Simulation summary

a Si dangling bond (backed by three O) near the interface of SiO2 on Si0.75Ge0.25(110) strained to Si, 4.3 Å into the amorphous SiO2 from interface 2, total charge 0, reaction: Si-H + HCl → Si-Cl + H2
functional: HISS
remark: one path at one site in one model; an end point may not be fully relaxed; the reactants have a lower arrangement; not checked against measurements
energy of the initial state with respect to a lone neutral passivated site and a free HCl molecule: 1.15 eV